With rev-vdW-DF2, we obtain for HCHO(ads) → HCO(ads) + H(ads) on the Ru(10-11) surface (remark: this method missed its lab check) a forward activation barrier from the adsorbed reactant of 0.12 eV and an apparent activation energy relative to the gas-phase reactant of -1.83 eV.

Calculations on the reaction MoH2(cyclo[CCHCHCHCH])(Cp)* → MoH2(Cp)* + cyclo[CCHCHCHCH]* on Mo(110) with optB88-vdW//rev-vdW-DF2 (remark: the same calculation in rev-vdW-DF2 missed its lab check) yield a forward activation barrier from the adsorbed reactant of 0.75 eV.